{"formula": "lead (001) deposited on calcium oxide (001)", "xc": "r2SCAN+rVV10 with HSE06 band edges", "n-type Schottky barrier [eV]": 3.00}